Ag in Fm-3m, free-standing 0.24 nm thick (111) film, 1 atomic layer, 300 K, current along [1-21] by RPBE on rescaled r²SCAN geometries (remark: not checked against measurements) → ballistic conductance per width 2.83 G₀/nm, ballistic conductance per cross-sectional area 0.902 ×10¹⁵ S/m², ratio to the bulk's ballistic conductance per area 1.09, ratio to the bulk's conductivity (at the same constant relaxation time) 1.13
amorphous In-Zn oxide (In:Zn = 1:3), Zn atom (bonded to 4 O; 2.64 Å from the defect) (the higher in coupling of 2 such) at interstitial H (charge +1; as a hydroxyl; nearest metals Zn at 2.5 Å, Zn at 2.5 Å, Zn at 2.6 Å, Zn at 2.6 Å and Zn at 2.6 Å) by r²SCAN (remark: such values missed their lab check; a learned potential made the glass; includes a lasting rearrangement of the glass) → quadrupole coupling C_Q of ⁶⁷Zn 18.8 MHz, field-gradient asymmetry η 0.17
non-crystalline In–Ga–Zn oxide with [In]:[Ga]:[Zn] = 3:1:2, Ga atom (bonded to 4 O; 3.65 Å from the defect) at an O vacancy (charge +2; the missing O was bonded to 1 In, 1 Ga and 2 Zn; nearest metals Ga at 1.9 Å, In at 2.4 Å, Zn at 2.4 Å, Zn at 2.9 Å and Zn at 3.0 Å) by LAK on r²SCAN geometries (remark: such values missed their lab check; a learned potential made the glass; includes a lasting rearrangement of the glass; the sign means little, as η is near 1) → quadrupole coupling C_Q of ⁷¹Ga 29.3 MHz
gas-phase Pt(CO)3(NH3) fragmentation yielding Pt(CO)3 and NH3 by r²SCAN-D4//ωB97X-D3(BJ) (remark: not checked against measurements) → bond dissociation energy at 0 K 0.31 eV
amorphous Ga-Zn oxide (Ga:Zn = 5:1), Zn atom (with a share of the trapped electrons; neighbours O at 2.03, 2.03 and 2.04 Å; nearest metal Ga at 2.40 Å; 2.83 Å from the defect) at interstitial H (charge -1; as a hydroxyl; nearest metals Ga at 2.4 Å, Ga at 2.6 Å, Ga at 2.6 Å, Ga at 2.8 Å and Zn at 2.8 Å) by LAK on r²SCAN geometries (remark: such values missed their lab check; a learned potential made the glass; it may ionize in a larger cell; metals trap two of the electrons, and in HSE06 such forms are almost never as stable as charge +1; includes a lasting rearrangement of the glass) → quadrupole coupling C_Q of ⁶⁷Zn 17.7 MHz, field-gradient asymmetry η 0.67
CH3CH2I adsorbed on Ni(111) by r²SCAN+rVV10//rev-vdW-DF2 (remark: the same calculation in rev-vdW-DF2 missed its lab check on binding energies) → harmonic free energy of adsorption at 10 Pa (200 °C) 0.02 eV, harmonic free energy of adsorption at 10 Pa (300 °C) 0.26 eV, harmonic free energy of adsorption at 10 Pa (400 °C) 0.50 eV
amorphous InGaZnO4 cooled from the melt at 270 K/ps, Zn atom (bonded to 4 O and 1 H; to 4 O without the defect; 1.71 Å from the defect) at interstitial H (charge -1; as H on metal; nearest metals Zn at 1.7 Å, Zn at 1.7 Å, Zn at 2.4 Å, Zn at 2.5 Å and Zn at 3.0 Å) by r²SCAN (remark: not checked against measurements; a learned potential made the glass; usually not the lowest form at this charge; without the cell's charged background, about 0.2 eV higher per unit of positive charge; with the core hole its sign may differ) → initial-state Zn 1s binding-energy shift (relative to its element's mean in the defect-free film) -0.03 eV, initial-state Zn 1s binding-energy shift (relative to the same atom without the defect) 0.19 eV
diamond (C), Pt_{C} defect, charge state +1, 1 unpaired electron by r²SCAN (remark: rough, as its electronic state depends on the k-points) → displacement of Pt from the lattice site 0.10 Å
reaction Mo(C6H6)* + O* → Mo(cyclo[CCHCHCHCHCH])* + OH* on Mo(321) by rev-vdW-DF2 (remark: this method puts whole depositions too far uphill) → reaction energy (each species adsorbed separately) 0.41 eV
anatase polymorph of TiO2, monodomain C2/m phase under (101) epitaxial strain of -2%, referred to ideal anatase axes, fixed-strain response at 0 K by GGA-PBEsol (remark: the same calculation in r2SCAN+rVV10 missed its lab check) → mean static permittivity 47.5, static permittivity normal to the film 70.2, static permittivity along a 70.5, static permittivity along b 44.5, static permittivity along c 27.5
on-surface decomposition Al(N(CH3)3)* → Al* + N(CH3)3* over Al/Co-terminated CoAl(110) by r²SCAN+rVV10//rev-vdW-DF2 (remark: the same calculation in rev-vdW-DF2 missed its lab check; the slab's lower magnetic state isn't used) → activation barrier from the adsorbed reactant 1.30 eV
non-crystalline SiO2 with 4.1 surface OH groups per square nanometer, reaction O-H* + RuO4 → O-RuO3(OH)* at a full inhibitor layer of HCOOH (bound by HCOOH + OH* → CHO2* + H2O; 4.1 per nm²), less one molecule per cell,, at a gas pressure of 10 Pa, in a 1.45 nm² simulation cell by transition-state theory on rev-vdW-DF2//r²SCAN+rVV10 (remark: not checked against measurements; one patch of a glass that a learned potential made; the product can fall back, so it assumes a further step that takes 1 s; the slab has a lower form; with estimated vibrations) → log10 of the net rate per site in s⁻¹, ignoring competing reactions (150 °C) -24.9, log10 of the net rate per site in s⁻¹, ignoring competing reactions (250 °C) -22.4, log10 of the net rate per site in s⁻¹, ignoring competing reactions (350 °C) -20.8
polar orthorhombic (Pca21) HfO2 with Mg on 9.38% of the cation sites and compensating vacancies on 4.69% of the O sites, stress-free, one quasi-random Hf29Mg3O61 cell by LDA (remark: not checked against measurements) → mean optical permittivity 4.94
PtAg3 in Pm-3m, cubic, r2SCAN-relaxed structure by GGA-PBEsol → ballistic conductance per area (across the (001) plane) 0.714 ×10¹⁵ S/m², ballistic conductance per area (across the (110) plane) 0.766 ×10¹⁵ S/m², ballistic conductance per area (across the (111) plane) 0.751 ×10¹⁵ S/m²
reaction Ru(PhEt)(chd)* → Ru(cyclo[CH2CHCHCHCHCH])(PhEt)* + H* on Ru(0001) precovered with 1.3 PhEt per nm², 1.59 nm² cell, PhEt: ethylbenzene, chd: 1,3-cyclohexadiene by RPBE//rev-vdW-DF2 → energy of the transition state less that on the clean surface, both relative to the gas 0.79 eV
gas-phase reaction AlMeCl2 + H2O → AlMeCl(OH) + HCl by CCSD(T)//PBE0-D3(BJ) (remark: not checked against measurements) → reaction enthalpy at 298 K 16.9 kJ/mol
non-crystalline In–Ga–Zn oxide with [In]:[Ga]:[Zn] = 2:1:2, O atom (neighbours Zn at 1.95 Å (which has 4 O), In at 2.09 Å (6 O), In at 2.20 Å (6 O)), pristine structure from quench run 3, 1 eV line broadening, absolute energy scale set by the measured peak of ZnO by LAK with a full core hole on r²SCAN geometries (remark: such values missed their lab check; a learned potential made the glass) → onset of the O K-edge absorption (where the cross-section reaches 0.25 Mb) 531.19 eV, centroid of the O K-edge absorption (over 528 to 548 eV) 538.23 eV, peak energy of the O K-edge absorption (1st of 4 peaks) 533.1 eV, peak energy of the O K-edge absorption (2nd of 4 peaks) 535.8 eV, peak energy of the O K-edge absorption (3rd of 4 peaks) 538.3 eV, peak energy of the O K-edge absorption (4th of 4 peaks) 540.7 eV
an isolated pair of neutral Na and W atoms, lowest electronic state found, relative to the separate atoms by scalar-relativistic CCSD(T) (remark: not checked against measurements) → interaction energy (0.3 Å apart) 4948.8 eV, interaction energy (0.35 Å apart) 3286.5 eV, interaction energy (0.4 Å apart) 2275.9 eV, interaction energy (0.45 Å apart) 1625.4 eV, interaction energy (0.5 Å apart) 1181.3 eV, interaction energy (0.6 Å apart) 642.5 eV
amorphous Al2O3 with 7.2 OH per nm², surface O atom (bonded to H and 2 Al; donating an H bond to O; 2.5 Å below the adsorbate-free surface's top heavy atom) beside intact adsorbed TiF4, coverage 0.90 per nm² by r²SCAN+rVV10 (remark: one small patch, and a learned potential made the glass; the surface is metastable, as it has a lower form; partly dissociated, with a bond stretched by over 18%; a bond of the surface opens) → bond length O-H 1.00 Å, shortest bond length O-Al 1.79 Å, longest bond length O-Al 1.80 Å, hydrogen-bond length from H to its acceptor (donated to O) 1.73 Å
extra Ba atom in organosilicate glass (SiCOH), CH2 bridge fraction 25%, q = 0, average of the lowest-energy sites of the cells by PBEsol on r²SCAN geometries (remark: not checked against measurements; the glass is a bond-switching model) → solution energy (against bulk Ba) -0.10 eV, solution energy (against a free Ba atom) -2.21 eV
Si–O bond cleavage in SiF3-OSi(OH)3 (a cluster model of SiO2) by HF2⁻ in aqueous solution, 3 added explicit waters, c(etchant) = 1 mol/L, along the associative path by r²SCAN-D4/SMD//B3LYP-D4 (remark: this method missed its lab check) → Gibbs energy of the fourth transition state relative to the separated reactants (Si-O breaks, 25 °C) -29.9 kJ/mol, Gibbs energy of the product complex relative to the separated reactants (25 °C) -57.4 kJ/mol
Si substituting for Al at the Σ5 (210)[001] symmetric tilt grain boundary in L1_2-Al3Sc, one impurity atom per 1.12 nm² by r²SCAN (remark: not checked against measurements) → Rice-Wang change in the work of separation per solute atom (negative if embrittling) (solute at its most stable site on either fracture surface) -0.28 eV, change in the work of separation per area (solute at its most stable site on either fracture surface) -0.04 J/m², free-surface segregation energy from a substitutional site in bulk Al3Sc (negative if bound) (solute at its most stable site on either fracture surface) -0.80 eV
Si(100)-(2×1):H with one H per dimer atom, etch step (*Si)2SiH2 → the surface without it + SiH2(g) (SiH2 leaving; once the site has reacted with 1 H2), 1.18 nm² surface cell by r²SCAN+rVV10 (remark: this method missed its lab check on desorption) → reaction energy (to the separated products) 4.89 eV
a Ge dangling bond (backed by two Si and one Ge) near the interface of SiO2 on relaxed Si0.5Ge0.5(001), 0.5 Å into the Si0.5Ge0.5 from interface 2 by HSE06 (remark: one site in one model) → net spin moment (charge state -1) 0.00 μB, length of the Ge atom's shortest bond, to Si (charge state -1) 2.394 Å, intrinsic atomic orbital (IAO) charge of the Ge atom (charge state -1) -0.30 e
substitutional W on the Ta site in amorphous Ni50Ta50, site average by PBEsol on r²SCAN geometries (remark: not checked against measurements; a learned potential made the glass; only 2 sites gave a value; sites were chosen for an easy hop of the host's atom) → binding energy to a neighbouring Ta vacancy (positive if they attract) -0.43 eV, barrier to hop into a neighbouring Ta vacancy 0.43 eV
production of SH⁻ plus GeH3 by dissociative attachment of a free electron to vapor-phase GeH3(SH) by PBE0-D3(BJ)//ωB97X-D3(BJ) (remark: not checked against measurements) → thermochemical threshold energy at 0 K 1.08 eV
β-Si3N4 in P63/m, hexagonal, H_{i}-O_{i} complex, charge 0, spin 1/2, about C1 symmetry, nucleus: O with 1 H at 0.97 Å, part of the defect and with the most spin by HSE06 (remark: this charge is never the stable one) → isotropic ¹⁷O hyperfine coupling a -57.4 MHz, axial ¹⁷O hyperfine coupling b (A∥ = a + 2b) -105 MHz, quadrupole coupling eQVzz/h of ¹⁷O 10.8 MHz, field-gradient asymmetry η 0.36, net spin on the atom (in its Voronoi cell) 0.596 electrons, net s spin on the atom (in its PAW sphere) 0.011 electrons
a Si dangling bond (backed by two O and one Ge) with added F near the interface of SiO2 on Ge(001), 1.1 Å into the amorphous SiO2 from interface 2 by HISS (remark: one site in one model; the site was built around H, so may be tight; a lower structure may be missing; not checked against measurements) → passivation reaction energy (negative if exothermic) exchanging atoms with F2 molecules (Fermi level at mid-gap of Ge) -5.07 eV, passivation reaction energy (negative if exothermic) from HF, releasing 1/2 H2 (Fermi level at mid-gap of Ge) -2.03 eV
clean Cu(111) surface after uptake of 13.7 O atoms/nm², reaction H2O(g) → O(surface) + H2(g), 0.66 nm² surface cell by rev-vdW-DF2//r²SCAN+rVV10 (remark: r2SCAN+rVV10 missed its lab check; a rebuilt layer, which a real surface needn't reach) → mean reaction energy (from zero up to this coverage) 0.96 eV
gaseous CrO2(OH)⁻, triplet, anion of: hydroxodioxochromium by PBE0-D3(BJ)//ωB97X-D3(BJ) (remark: the singlet is spin-contaminated, so the true gap may differ much) → electronic energy of the singlet relative to the triplet 0.28 eV
gas-phase reaction Al(CH3)3 + Si(NH2)(OSiH3)3 → Al(NHSi(OSiH3)3)(CH3)2 + CH4, second reactant: a molecular model of an amino group on oxide; surface modeled: silicon oxynitride by transition-state theory with Eckart tunneling on ωB97M-V//ωB97X-D3(BJ) (remark: not checked against measurements) → log10 of the reaction probability per collision (100 °C, high-pressure limit) -8.3, log10 of the reaction probability per collision (200 °C, high-pressure limit) -8.1, log10 of the reaction probability per collision (300 °C, high-pressure limit) -7.9, log10 of the reaction probability per collision (400 °C, high-pressure limit) -7.8
atomic H adsorbed on Al/Ni-terminated NiAl(110) precovered with 1.8 Ni(Cp) per nm², surface cell area 1.64 nm² by rev-vdW-DF2 → net Bader charge on the adsorbate -0.42 e, work function change on adsorption 0.00 eV, highest harmonic wavenumber of the adsorbate 1093 cm-1